Q: What does PBEsol give for interstitial B in zinc-blende InP (space group F-43m) (charge +1)?
A: The on-site spring constant k_min of boron in the most compliant direction is 1.9 eV/Å², the B self-force constant in the principal direction of intermediate stiffness is 1.9 eV/Å² and the on-site force constant of B along the stiffest direction is 34.5 eV/Å².

Task: estimate the r2SCAN result for O_{i}-Ge_{Al} in sapphire (Al2O3) (charge -1, atom: O with 3 Al at 1.87 to 2.13 Å, 1 Ge at 1.88 Å and 4 O at 2.15 to 2.42 Å, part of the defect).
Answer: net Bader charge on O in the ground state -1.51 e and defect-induced change in the Bader charge on oxygen 0.17 e

Task: estimate the r²SCAN+rVV10 result for a substrate-free film of 10 cation layers cut parallel to (0001) from a wurtzite-type AlN crystal (P63mc) (2×2 surface unit cell (33 Å²) with 3 each of OH⁻ and H⁺ adsorbed on the positive and negative sides, respectively) (remark: not checked against measurements).
Answer: polar displacement at the film centre normalised to bulk, projected on the bulk polarisation direction 104 %, absolute in-plane polar displacement of the cations with respect to the anions at mid-film 0.000 Å and out-of-plane cation displacement relative to the anions at the slab centre (towards the positive face) 0.613 Å

Task: estimate the HSE06 (partly with r²SCAN force constants) + T-matrix and Boltzmann transport result for Mg on Zn's site in ZnInGaO4 (space group R3m) (ordered model, neutral, 1e20 defects/cm³) (remark: the same calculation in r2SCAN missed its lab check; the real, disordered material conducts heat much less well).
Answer: in-plane (⊥ c) lattice thermal conductivity at room temperature 26.5 W/(m·K) and lattice thermal conductivity along the c axis at room temperature 19.1 W/(m·K)

Task: estimate the scalar-relativistic r²SCAN result for the Al–S pair (neutral atoms, isolated) (lowest state identified, spin-unrestricted SCF).
Answer: ⟨S^2⟩ at 0.9 Å separation 0.76, ⟨S^2⟩ at 1 Å separation 0.76, ⟨S^2⟩ at 1.1 Å separation 0.76, ⟨S^2⟩ at 1.2 Å separation 0.76, ⟨S^2⟩ at 1.3 Å separation 0.76 and ⟨S^2⟩ at 1.4 Å separation 0.75

Q: What does PBEsol give for the band of the rock of SiH3 bonded to Si (2 modes per cell) at the reacting site after the step Si2H6(g) → Si2H5* + H* (at neighbouring atoms of two dimers in one row (bare Ge and bare Ge)) on adsorbate-free Ge(001)-(2x1) (2.6 nm² surface cell) (remark: the product may have lower forms)?
A: The intensity-weighted harmonic frequency ΣI_iω_i/ΣI_i is 472 cm-1.

Q: What does scalar-relativistic r²SCAN give for the Ru–Cd pair (neutral atoms, isolated) (lowest-lying state found, measured from the free-atom dissociation limit) (remark: not checked against measurements)?
A: The interaction energy at a separation of 1.4 Å is 41.54 eV, the interaction energy at a separation of 1.5 Å is 27.59 eV, the interaction energy at a separation of 1.6 Å is 18.27 eV, the interaction energy at a separation of 1.8 Å is 7.275 eV, the interaction energy at a separation of 2 Å is 2.510 eV and the interaction energy at a separation of 2.2 Å is 0.578 eV.

Task: estimate the r²SCAN+rVV10 result for trimethyl(pyrrolidino)silane adsorbed on bare α-MoO3(010) (coverage 0.77 per nm², reacted: its Si on 1 O, rearranged, and in the adsorbate 1 Si-C bond opened and 1 C-N bond formed) (remark: not checked against measurements; electrons probably enter the slab's conduction band, so it's sensitive to the cell and method; other products may be lower).
Answer: reactive chemisorption energy, gas-phase reference (negative = exothermic) -2.46 eV

Task: estimate the B2GP-PLYP-D3(BJ)//ωB97X-D3(BJ) result for gaseous GaF(OH)2 (name: fluorodihydroxogallium) (remark: not checked against measurements).
Answer: vertical ionization energy 12.15 eV, adiabatic ionisation energy 11.37 eV, vertical EA 0.10 eV, adiabatic electron affinity (AEA) 0.90 eV and vertical photodetachment energy of the anion 2.32 eV

Q: What does HSE06 on r²SCAN geometries give for an In atom (bonded to 6 O; 2.72 Å from the defect) at interstitial H (charge -1; as a hydroxyl; nearest metals Zn at 2.4 Å, Zn at 2.4 Å, In at 2.7 Å, In at 2.7 Å and Ga at 2.7 Å) in amorphous mixed oxide of indium, gallium and zinc in the atomic proportions 5:1:3 (remark: such values missed their lab check, which had only other elements; a learned potential made the glass; it may ionize in a larger cell; metals trap two of the electrons, and in HSE06 such forms are almost never as stable as charge +1)?
A: The ¹¹⁵In NMR quadrupolar coupling parameter C_Q is 145 MHz.

Q: What does r²SCAN+rVV10 give for Al,Sc-codoped t-HfO2 (P42/nmc) with 3.12% Al and 3.12% Sc on the cation sublattice and 1.56% of O sites vacant for charge compensation (0 GPa, Hf30AlScO63 quasirandom supercell, single configuration) (remark: the tetragonal cell is distorted, and is tetragonal only on average)?
A: The Q_Bader(Al), mean is 2.57 e, the Q_Bader(Hf), mean is 2.73 e, the Q_Bader(Sc), mean is 2.13 e and the Q_Bader(O), mean is -1.38 e.

Q: What does harmonic transition-state theory on r²SCAN+rVV10//rev-vdW-DF2 give for the reaction Ti(N(CH3)2)2Cl2* + Al* → Ti(N(CH3)2)2Cl* + AlCl* on Al-terminated Al3Ti(110) (remark: the same calculation in rev-vdW-DF2 missed its lab check on barriers; a lower path, on which other bonds change too, may exist)?
A: The log10 of the site-normalized forward rate constant in s⁻¹ at unit coverages, 200 °C is 2.8, the log10 of the site-normalized forward rate constant in s⁻¹ at unit coverages, 300 °C is 4.6, the log10 of the site-normalized forward rate constant in s⁻¹ at unit coverages, 400 °C is 5.9 and the log10 of the reverse rate coefficient in s⁻¹ per surface site at 300 °C, for unit coverages of the reacting species is 0.8.